DFT results

According to r2SCAN, Sr2Ni3Zn2 in C2/m has a reflectivity for light of wavelength 450 nm of 54 %, a reflectivity for light of wavelength 550 nm of 55 %, a reflectivity for light of wavelength 633 nm of 56 % and a reflectivity for light of wavelength 650 nm of 57 %. According to r2SCAN, orthorhombic lead metavanadate (PbV2O6) in Pnma has a conduction-band density-of-states effective mass of 12 mₑ, an electron effective density of states (Nc) at 300 K of 9.9e+20 cm⁻³, a splitting between the lowest and second-lowest conduction bands of 0.00 eV, an effective mass of holes of 2.1 mₑ, a hole DOS mass m_dh of 3.1 mₑ and an effective density of states in the valence band at 300 K of 1.4e+20 cm⁻³. According to HSE06, rhombohedral thallium monosulfide (TlS) in R-3m has a calculated bandgap energy of 0.00 eV. Measurements on TlS (R-3m) find an optical gap of 1.0 eV (α-NaFeO2 type, normal conditions, approximate, optical absorption). According to r2SCAN, tetragonal intermetallic Sr2IrGa7 in P-4m2 has a D(E_F) of 0.42 per eV per atom. At the r2SCAN level, rhombohedral silver nickel sulfide AgNiS2 in R-3m shows an Ag 4d partial density of states at the Fermi level per eV per Ag atom of 0.078, a Ni 3d partial density of states at the Fermi level per eV per Ni atom of 0.62 and a S 3p partial density of states at the Fermi level per eV per S atom of 0.55. At the HSE06 level, tetragonal lithium thallium indium sulfide Li2TlInS4 in I-4 shows a calculated min. direct gap of 2.58 eV, a calculated energy gap including spin-orbit interaction of 2.56 eV and a calculated smallest direct gap including spin–orbit coupling (SOC) of 2.56 eV. At the r2SCAN level, rhombohedral intermetallic Sc4CuAu2Ga in R-3m shows an average imaginary part of the interband relative permittivity (800–2500 nm) of 13. At the r2SCAN level, rhombohedral hafnium gallium nitride Hf2GaN in R3m shows a ρ × λ (worst axis) of 24.3 ×10⁻¹⁶ Ω m². At the r2SCAN+rVV10 level, GaHf4Se8 in R-3m shows a bare conduction-electron plasma energy E_p of 2.30 eV, a lowest bare plasma energy over all polarisations of 0.62 eV, a ħω of the lowest plasmon of 0.94 eV, an above-plasmon transparency window width of 0.69 eV, an absorptance averaged over the solar spectrum in the opaque limit of 67 % and a luminous transmittance T_lum for a 10 nm thin film of 38 %. At the r2SCAN level, tetragonal intermetallic HfRhIrAl in I-4m2 shows an interband imaginary permittivity ε″ at 3 eV of 12 and an interband imaginary permittivity ε″ at 5 eV of 13. According to r2SCAN, monoclinic intermetallic FeCoPt3 in P21/m has a D(E_F) of 0.41 per eV per atom. At the r2SCAN+U level, monoclinic potassium cerium plutonium oxide K2CePuO4 in P2/m shows a formation energy per atom of -2.89 eV per atom. According to r2SCAN, cubic intermetallic NbNi4Pt in F-43m has an incompressibility of 249 GPa. According to r2SCAN+rVV10 shifted to the HSE06 gap, monoclinic Br8 Ge1 Pb1 Sn2 in P2/m has a b-axis refractive index at 589 nm of 2.52, a 589 nm refractive index for polarization 6° off the c-axis of 2.68 and an index of refraction at 589 nm approximately perpendicular to the bc-plane of 2.70. According to r2SCAN, monoclinic intermetallic Sr3Ni2Zn4 in C2/m has a reflectivity for light of wavelength 450 nm of 58 %, a reflectivity for light of wavelength 550 nm of 60 %, a reflectivity for light of wavelength 633 nm of 61 % and a reflectivity for light of wavelength 650 nm of 61 %. At the r2SCAN level, rhombohedral intermetallic Ca4RhAu2 in R-3m shows an EFG V_zz (Rh) of 0.73 ×10²¹ V/m² and a (V_xx − V_yy)/V_zz at the Rh site of 0.00.